Calculated properties

formula	case	functional	remark	result
atomic O adsorbed on Ru(10-15) precovered with 0.6 cymene per nm²	1.69 nm² cell, cymene: p-cymene	rev-vdW-DF2	this method missed its lab check on clean surfaces; the search may have missed a lower arrangement of the layer	formation energy (against H2O(g) and H2(g)) -0.80 eV
vacant O site near the junction of HfSiO4 with the (001) surface of Si	1.2 Å into the amorphous HfSiO4 from interface 2, the lower (001) face of Si against HfSiO4, at a site bonded to 1 Hf + 1 Si, Fermi level at the VBM of Si, against O2 molecules	HISS	one site in one model; not converged with the cell's size; a lower structure may be missing; not checked against measurements	formation energy (charge +2) 6.16 eV